{"formula": "AgBi2RhO6", "sg": "R3", "xc": "HSE", "calculated least direct gap [eV]": 0.94, "calculated band gap with spin-orbit coupling [eV]": 0.86, "calculated least direct gap with spin-orbit coupling [eV]": 0.89}
{"formula": "rhombohedral RuAgCl6", "sg": "R-3", "xc": "HSE", "calculated least direct gap [eV]": 1.04}
{"formula": "trigonal PuMnTlBr6", "sg": "P-31c", "xc": "r2SCAN+U+rVV10", "calculated least direct gap [eV]": 1.10, "calculated band gap with spin-orbit coupling [eV]": 0.94}
{"formula": "Rb2Ca(CO3)2", "sg": "R-3m", "xc": "r²SCAN", "calculated least direct gap [eV]": 5.23}
{"formula": "monoclinic Mg3K2Br8", "sg": "C2/m", "xc": "HSE", "calculated least direct gap [eV]": 5.33, "calculated band gap with spin-orbit coupling [eV]": 5.18}
{"formula": "monoclinic SnAlInF6", "sg": "Cm", "xc": "HSE", "calculated least direct gap [eV]": 4.41, "calculated band gap with spin-orbit coupling [eV]": 4.38, "calculated least direct gap with spin-orbit coupling [eV]": 4.38}
{"formula": "monoclinic Mn3O4", "sg": "C2/m", "xc": "HSE", "calculated least direct gap [eV]": 2.43}
{"formula": "rhombohedral Mn3Rb2CsCl9", "sg": "R-3m", "xc": "HSE", "calculated least direct gap [eV]": 5.28}
{"formula": "AlV4Se8", "sg": "F-43m", "xc": "HSE", "calculated least direct gap [eV]": 1.10}
{"formula": "monoclinic Y6C3OS2", "sg": "C2/m", "xc": "HSE", "calculated least direct gap [eV]": 0.46, "calculated band gap with spin-orbit coupling [eV]": 0.33, "calculated least direct gap with spin-orbit coupling [eV]": 0.46}
{"formula": "RbNa2Mn3(P2O7)2Cl", "sg": "C2/c", "xc": "HSE", "calculated least direct gap [eV]": 5.19}
{"formula": "monoclinic Sc2MnSe2S2", "sg": "Cm", "xc": "HSE", "calculated least direct gap [eV]": 1.77}
{"formula": "rhombohedral Ag3HS2", "sg": "R-3m", "xc": "HSE", "calculated least direct gap [eV]": 2.66, "calculated band gap with spin-orbit coupling [eV]": 2.50}
{"formula": "triclinic SnAg2BaTeSe3", "sg": "P1", "xc": "HSE", "calculated least direct gap [eV]": 0.86, "calculated band gap with spin-orbit coupling [eV]": 0.87, "calculated least direct gap with spin-orbit coupling [eV]": 0.87}
{"formula": "orthorhombic La6N3S4Cl", "sg": "Pnma", "xc": "HSE", "calculated least direct gap [eV]": 2.13, "calculated band gap with spin-orbit coupling [eV]": 2.05}
{"formula": "triclinic C10H9Cl2HgN3", "sg": "P-1", "xc": "r2SCAN+rVV10", "calculated least direct gap [eV]": 2.91, "calculated band gap with spin-orbit coupling [eV]": 2.72}
{"formula": "triclinic C10H20I8S4", "sg": "P-1", "xc": "HSE", "calculated least direct gap [eV]": 2.84, "calculated band gap with spin-orbit coupling [eV]": 2.59, "calculated least direct gap with spin-orbit coupling [eV]": 2.64}
{"formula": "tetragonal NH6PO4", "sg": "I-42d", "experiment": "optical gap = 6.8 eV (approximate one-photon absorption edge)", "xc": "HSE", "calculated least direct gap [eV]": 7.52, "calculated band gap with spin-orbit coupling [eV]": 7.42}
{"formula": "triclinic LiNaCO3", "sg": "P1", "xc": "HSE", "calculated least direct gap [eV]": 6.65, "calculated band gap with spin-orbit coupling [eV]": 6.65}
{"formula": "rhombohedral PrRbSeS", "sg": "R3m", "xc": "HSE", "remark": "4f levels left out", "calculated least direct gap [eV]": 3.33}
{"formula": "trigonal HfUPbO6", "sg": "P-31c", "xc": "r²SCAN", "calculated least direct gap [eV]": 1.74, "calculated band gap with spin-orbit coupling [eV]": 1.62}
{"formula": "La2MnCrO6", "sg": "P-1", "xc": "r2SCAN+U", "calculated least direct gap [eV]": 1.22}
{"formula": "cubic CrInRb2Br6", "sg": "Fm-3m", "xc": "HSE", "calculated least direct gap [eV]": 0.67}
{"formula": "rhombohedral MnSrLi2Cl6", "sg": "R3", "xc": "r2SCAN+U", "calculated least direct gap [eV]": 5.25}